First-principles data

Q: What does r²SCAN give for a Zn atom (bonded to 4 O; 3.02 Å from the defect) at an O vacancy holding one H (charge +1; as H on metal; the missing O was bonded to 2 Ga and 1 Zn; nearest metals Ga at 1.8 Å, Ga at 1.9 Å, Zn at 2.6 Å, Zn at 3.0 Å and Zn at 3.2 Å) in underdense amorphous InGaZnO4 of density 5.24 g/cm³ (remark: such values missed their lab check; a learned potential made the glass; the sign means little, as η is near 1)?
A: The ⁶⁷Zn quadrupole coupling constant (C_Q) is -18.7 MHz and the η (EFG) is 0.98.